An O atom (neighbours In at 2.06 Å (which has 5 O), In at 2.10 Å (5 O), In at 2.17 Å (5 O); 2.54 Å from the defect) at an O vacancy (charge 0; the missing O was bonded to 3 In and 1 Ga; nearest metals Ga at 1.5 Å, In at 2.2 Å, In at 2.2 Å, In at 2.8 Å and In at 3.6 Å) in a-InGaZnO (In:Ga:Zn = 10:1:1) was studied in HSE06 on r2SCAN geometries (remark: such values missed their lab check; a learned potential made the glass; the structure isn't a minimum in HSE06; includes a lasting rearrangement of the glass), where its quadrupole coupling C_Q of ¹⁷O equals 6.13 MHz and its field-gradient asymmetry η equals 0.72.

An O atom (bonded to 1 In and 2 Ga at 1.88 to 2.06 Å) in amorphous In-Ga-O with In:Ga = 1:2 (defect-free, quenched sample 8) was studied in r2SCAN with semicore states (remark: such values missed their lab check; a learned potential made the glass), where its quadrupole coupling C_Q of ¹⁷O equals 5.73 MHz.

An O atom (bonded to 3 Ga; 3.03 Å from the defect) at an O vacancy (charge 0; the missing O was bonded to 3 Ga; nearest metals Ga at 1.5 Å, Ga at 1.8 Å, Ga at 2.4 Å, Zn at 3.2 Å and Ga at 3.5 Å) in amorphous Ga-Zn-O with Ga:Zn = 5:1 was studied in r²SCAN (remark: such values missed their lab check; a learned potential made the glass), where its quadrupole coupling C_Q of ¹⁷O equals 5.86 MHz and its field-gradient asymmetry η equals 0.05.

Within r2SCAN with semicore states, an O atom (bonded to 3 In and 1 Zn at 1.97 to 2.21 Å) in amorphous In-Ga-Zn oxide (In:Ga:Zn = 3:1:1) (defect-free, quenched sample 7) (remark: such values missed their lab check; a learned potential made the glass) is found to have a quadrupole coupling C_Q of ¹⁷O of 2.65 MHz.

Within LAK on r2SCAN geometries, an O atom (bonded to 3 Ga; 2.98 Å from the defect) at interstitial H (charge -1; as H on metal; nearest metals Ga at 1.6 Å, Ga at 2.0 Å, Ga at 2.5 Å, Ga at 3.1 Å and Zn at 3.4 Å) in amorphous Ga-Zn-O with Ga:Zn = 2:1 (remark: such values missed their lab check; a learned potential made the glass; usually not the lowest form at this charge) is found to have a quadrupole coupling C_Q of ¹⁷O of 5.62 MHz.

An O atom (bonded to 3 In; 3.63 Å from the defect) at interstitial H (charge -1; as a hydroxyl; nearest metals In at 2.5 Å, Ga at 2.6 Å, In at 2.6 Å, In at 2.7 Å and In at 3.3 Å) in amorphous In-Ga-O with In:Ga = 2:1 was studied in LAK on r2SCAN geometries (remark: such values missed their lab check; a learned potential made the glass; metals trap two of the electrons, and in HSE06 such forms are almost never as stable as charge +1), where its quadrupole coupling C_Q of ¹⁷O equals 5.11 MHz.

Within LAK on r2SCAN geometries, an O atom (bonded to 3 In and 1 Zn; 2.71 Å from the defect) at an O vacancy with one H 2.9 Å away (charge -1; as H on metal; the missing O was bonded to 3 In and 1 Zn; the metals nearest to the vacant site are In at 1.9 Å, In at 2.1 Å, Zn at 2.2 Å, In at 2.2 Å and In at 3.6 Å) in a-InGaZnO (In:Ga:Zn = 4:1:1) (remark: such values missed their lab check; a learned potential made the glass; it may ionize in a larger cell; metals trap two of the electrons, and in HSE06 such forms are almost never as stable as charge +1) is found to have a quadrupole coupling C_Q of ¹⁷O of 3.96 MHz.

An O atom (bonded to 4 In; to 3 In without the defect; 2.91 Å from the defect) at interstitial H (charge -1; as H on metal; nearest metals In at 1.8 Å, Zn at 2.6 Å, In at 3.1 Å, Zn at 3.1 Å and Zn at 3.1 Å) in amorphous In-Zn-O with In:Zn = 1:1 was studied in LAK on r2SCAN geometries (remark: such values missed their lab check; a learned potential made the glass; usually not the lowest form at this charge), where its quadrupole coupling C_Q of ¹⁷O equals 2.88 MHz.

Within LAK on r2SCAN geometries, an O atom (bonded to 2 In, 1 Ga and 1 Zn; 2.69 Å from the defect) at interstitial H (charge -1; as a hydroxyl; nearest metals In at 2.7 Å, Zn at 2.7 Å, Zn at 2.7 Å, Ga at 2.9 Å and Zn at 3.0 Å) in a-InGaZnO (In:Ga:Zn = 2:1:2) (remark: such values missed their lab check; a learned potential made the glass; metals trap two of the electrons, and in HSE06 such forms are almost never as stable as charge +1; includes a lasting rearrangement of the glass) is found to have a quadrupole coupling C_Q of ¹⁷O of 2.22 MHz.

An O atom (bonded to 1 Ga and 3 Zn; 3.73 Å from the defect) at interstitial H (charge -1; as a hydroxyl; nearest metals Ga at 2.5 Å, Ga at 2.6 Å, Zn at 2.6 Å, Zn at 2.9 Å and Zn at 3.4 Å) in amorphous Ga-Zn oxide (Ga:Zn = 1:1) was studied in r²SCAN (remark: such values missed their lab check; a learned potential made the glass; metals trap two of the electrons; includes a lasting rearrangement of the glass), where its quadrupole coupling C_Q of ¹⁷O equals -2.21 MHz and its field-gradient asymmetry η equals 0.68.

Within r2SCAN with semicore states, an O atom (bonded to 2 Ga and 1 Zn at 1.82 to 1.95 Å) in amorphous In-Ga-Zn oxide (In:Ga:Zn = 2:1:3) (defect-free, quenched sample 4) (remark: such values missed their lab check; a learned potential made the glass) is found to have a quadrupole coupling C_Q of ¹⁷O of -5.15 MHz.

Within r²SCAN, an O atom (bonded to 2 In and 1 Zn; 3.15 Å from the defect) at an O vacancy holding one H (charge +1; as H on metal; the missing O was bonded to 4 In; nearest metals In at 2.0 Å, In at 2.4 Å, In at 2.4 Å, In at 2.9 Å and In at 3.4 Å) in amorphous In-Zn oxide (In:Zn = 5:1) (remark: such values missed their lab check; a learned potential made the glass) is found to have a quadrupole coupling C_Q of ¹⁷O of 5.26 MHz and a field-gradient asymmetry η of 0.49.

An O atom (bonded to 1 In, 1 Ga and 1 Zn; 3.01 Å from the defect) at interstitial H (charge -1; as H on metal; nearest metals Ga at 1.5 Å, Ga at 2.6 Å, Ga at 2.8 Å, Ga at 3.4 Å and Zn at 3.4 Å) in a-InGaZnO (In:Ga:Zn = 1:2:1) was studied in LAK on r2SCAN geometries (remark: such values missed their lab check; a learned potential made the glass; usually not the lowest form at this charge; includes a lasting rearrangement of the glass; the sign means little, as η is near 1), where its quadrupole coupling C_Q of ¹⁷O equals -3.19 MHz.

Within HSE06 on r2SCAN geometries, an O atom (bonded to 1 In and 2 Ga; 2.33 Å from the defect) at an O vacancy with one H 2.9 Å away (charge -1; as H on metal; the missing O was bonded to 1 In and 2 Ga; the metals nearest to the vacant site are Ga at 1.4 Å, Ga at 1.6 Å, In at 2.2 Å, Ga at 2.8 Å and Ga at 3.5 Å) in a-InGaZnO (In:Ga:Zn = 2:3:1) (remark: such values missed their lab check; a learned potential made the glass; metals trap two of the electrons, and in HSE06 such forms are almost never as stable as charge +1) is found to have a quadrupole coupling C_Q of ¹⁷O of 6.24 MHz.

An O atom (bonded to 3 Ga; 2.85 Å from the defect) at interstitial H (charge +1; as a hydroxyl; nearest metals Ga at 2.3 Å, Ga at 2.5 Å, Ga at 2.6 Å, Ga at 3.0 Å and Ga at 3.2 Å) in amorphous In-Ga-O with In:Ga = 1:5 was studied in LAK on r2SCAN geometries (remark: such values missed their lab check; a learned potential made the glass), where its quadrupole coupling C_Q of ¹⁷O equals 5.12 MHz.

Within LAK on r2SCAN geometries, an O atom (bonded to 1 Ga and 2 Zn; 2.92 Å from the defect) at an O vacancy holding one H (charge +1; as H on metal; the missing O was bonded to 4 Zn; nearest metals Zn at 1.6 Å, Zn at 2.0 Å, Zn at 2.1 Å, Zn at 2.9 Å and Zn at 3.5 Å) in amorphous Ga-Zn-O with Ga:Zn = 1:5 (remark: such values missed their lab check; a learned potential made the glass) is found to have a quadrupole coupling C_Q of ¹⁷O of 5.11 MHz.

Within LAK on r2SCAN geometries, an O atom (bonded to 3 In and 1 Zn at 1.97 to 2.28 Å) in amorphous In-Zn-O with In:Zn = 1:2 (defect-free, quenched sample 6) (remark: such values missed their lab check; a learned potential made the glass) is found to have a quadrupole coupling C_Q of ¹⁷O of -2.05 MHz.

An O atom (bonded to 1 In and 3 Zn; 3.83 Å from the defect) at an O vacancy holding one H (charge -1; as H on metal; the missing O was bonded to 1 In and 2 Zn; nearest metals Zn at 1.9 Å, Zn at 2.0 Å, In at 2.4 Å, In at 2.7 Å and Zn at 2.8 Å) in a-InGaZnO (In:Ga:Zn = 5:1:6) was studied in HSE06 on r2SCAN geometries (remark: such values missed their lab check; a learned potential made the glass; metals trap two of the electrons, and in HSE06 such forms are almost never as stable as charge +1), where its quadrupole coupling C_Q of ¹⁷O equals -1.77 MHz.

Within r²SCAN, an O atom (bonded to 2 Ga; to 1 In and 2 Ga without the defect; 2.58 Å from the defect) at an O vacancy with one H 3.7 Å away (charge -1; as H on metal; the missing O was bonded to 1 In, 1 Ga and 1 Zn; the metals nearest to the vacant site are In at 2.2 Å, In at 2.6 Å, Ga at 3.3 Å, Zn at 3.6 Å and Ga at 3.8 Å) in a-InGaZnO (In:Ga:Zn = 2:1:1) (remark: such values missed their lab check; a learned potential made the glass; it may ionize in a larger cell; metals trap two of the electrons, and in HSE06 such forms are almost never as stable as charge +1; includes a lasting rearrangement of the glass) is found to have a quadrupole coupling C_Q of ¹⁷O of 4.28 MHz and a field-gradient asymmetry η of 0.85.

Within r²SCAN, an O atom (bonded to 4 Zn; 3.57 Å from the defect) at an O vacancy holding one H (charge -1; as H on metal; the missing O was bonded to 4 Zn; nearest metals Zn at 1.7 Å, Zn at 1.8 Å, Zn at 1.9 Å, Zn at 2.1 Å and Zn at 3.2 Å) in amorphous In-Zn-O with In:Zn = 1:5 (remark: such values missed their lab check; a learned potential made the glass; it may ionize in a larger cell; metals trap two of the electrons, and in HSE06 such forms are almost never as stable as charge +1) is found to have a quadrupole coupling C_Q of ¹⁷O of -1.61 MHz and a field-gradient asymmetry η of 0.74.

Within HSE06 on r2SCAN geometries, an O atom (bonded to 1 In and 3 Zn; 3.43 Å from the defect) at an O vacancy (charge 0; the missing O was bonded to 1 In, 1 Ga and 2 Zn; nearest metals In at 1.6 Å, Ga at 1.9 Å, Zn at 2.1 Å, Zn at 2.1 Å and Zn at 3.5 Å) in a-InGaZnO (In:Ga:Zn = 1:3:6) (remark: such values missed their lab check; a learned potential made the glass) is found to have a quadrupole coupling C_Q of ¹⁷O of 2.02 MHz.

An O atom (bonded to 2 In and 2 Zn; 2.82 Å from the defect) at an O vacancy with one H 3.4 Å away (charge -1; as H on metal; the missing O was bonded to 3 In and 1 Zn; the metals nearest to the vacant site are In at 1.7 Å, Zn at 2.0 Å, Zn at 2.2 Å, Zn at 2.7 Å and Zn at 3.0 Å) in amorphous In-Zn-O with In:Zn = 1:3 was studied in r²SCAN (remark: such values missed their lab check; a learned potential made the glass; it may ionize in a larger cell; metals trap two of the electrons, and in HSE06 such forms are almost never as stable as charge +1), where its quadrupole coupling C_Q of ¹⁷O equals 1.90 MHz and its field-gradient asymmetry η equals 0.86.

Within LAK on r2SCAN geometries, an O atom (bonded to 3 Ga; 2.83 Å from the defect) at an O vacancy holding one H (charge +1; as H on metal; the missing O was bonded to 1 In, 2 Ga and 1 Zn; nearest metals Ga at 1.8 Å, Zn at 2.1 Å, Ga at 2.3 Å, In at 2.4 Å and Ga at 3.5 Å) in a-InGaZnO (In:Ga:Zn = 1:4:1) (remark: such values missed their lab check; a learned potential made the glass) is found to have a quadrupole coupling C_Q of ¹⁷O of 4.66 MHz.

An O atom (bonded to 1 In, 1 Ga and 1 Zn at 1.82 to 2.13 Å) in amorphous In-Ga-Zn oxide (In:Ga:Zn = 3:2:1) (defect-free, quenched sample 8) was studied in r2SCAN with semicore states (remark: such values missed their lab check; a learned potential made the glass), where its quadrupole coupling C_Q of ¹⁷O equals 3.22 MHz.

An O atom (bonded to 1 In, 1 Ga and 1 Zn; to 2 In, 1 Ga and 1 Zn without the defect; 2.19 Å from the defect) at an O vacancy (charge +2; the missing O was bonded to 1 In, 1 Ga and 2 Zn; nearest metals Zn at 1.9 Å, Ga at 2.2 Å, In at 2.6 Å, Zn at 2.7 Å and Zn at 3.0 Å) in low-density a-InGaZnO$_4$ (ρ = 4.75 g/cm³) was studied in r²SCAN (remark: such values missed their lab check; a learned potential made the glass; includes a lasting rearrangement of the glass), where its quadrupole coupling C_Q of ¹⁷O equals 6.22 MHz and its field-gradient asymmetry η equals 0.14.

Within r²SCAN, an O atom (bonded to 1 Ga and 2 Zn; 3.93 Å from the defect) at interstitial H (charge +1; as a hydroxyl; nearest metals Zn at 2.3 Å, Zn at 2.4 Å, Ga at 2.5 Å, Zn at 2.5 Å and Zn at 2.5 Å) in amorphous Ga-Zn-O with Ga:Zn = 1:2 (remark: such values missed their lab check; a learned potential made the glass) is found to have a quadrupole coupling C_Q of ¹⁷O of -4.20 MHz and a field-gradient asymmetry η of 0.84.

An O atom (bonded to 3 Ga; 2.55 Å from the defect) at interstitial H (charge -1; as H on metal; nearest metals Ga at 1.6 Å, Ga at 1.9 Å, Ga at 2.9 Å, Ga at 3.0 Å and Ga at 3.4 Å) in Ga$_2$O$_3$ with an amorphous structure was studied in HSE06 on r2SCAN geometries (remark: such values missed their lab check; a learned potential made the glass; usually not the lowest form at this charge; includes a lasting rearrangement of the glass), where its quadrupole coupling C_Q of ¹⁷O equals 5.72 MHz.

Within LAK on r2SCAN geometries, an O atom (bonded to 3 In at 2.11 to 2.14 Å) in amorphous In-Ga-O with In:Ga = 3:1 (defect-free, quenched sample 5) (remark: such values missed their lab check; a learned potential made the glass) is found to have a quadrupole coupling C_Q of ¹⁷O of 3.92 MHz.

An O atom (neighbours In at 2.04 Å (which has 5 O), In at 2.10 Å (5 O), In at 2.20 Å (5 O); 2.56 Å from the defect) at an O vacancy holding one H (charge +1; as H on metal; the missing O was bonded to 3 In and 1 Zn; nearest metals In at 2.3 Å, In at 2.4 Å, In at 2.4 Å, Zn at 2.7 Å and In at 2.9 Å) in amorphous In-Zn-O with In:Zn = 2:1 was studied in r²SCAN (remark: such values missed their lab check; a learned potential made the glass; the structure isn't a minimum in HSE06; includes a lasting rearrangement of the glass), where its quadrupole coupling C_Q of ¹⁷O equals 3.99 MHz and its field-gradient asymmetry η equals 0.33.